Simulation summary

We ran rev-vdW-DF2 on Ni(CH3N(CH3)CH2C(CH3)O)(dmap) adsorbed on Al-terminated NiAl(100) (dmap: 1-dimethylamino-2-propoxide) (remark: close to its periodic image, so may depend on the cell's size) and found that its intra-adsorbate Ni–O bond length is 2.17 Å, its max. C-O bond length (adsorbate) is 1.50 Å, its max. C-N bond length (adsorbate) is 1.50 Å and its intra-adsorbate Ni–N bond length is 2.04 Å.